First-principles data

- F at the fcc Cu Σ5 (210)[001] symmetric tilt GB, preferred segregation site, areal solute density 1/0.86 nm⁻²: DFT-r2SCAN smallest F-Cu spacing around the F solute 1.98 Å, Bader charge of the F solute -0.77 e, Voronoi atomic volume of segregated F 12.3 Å³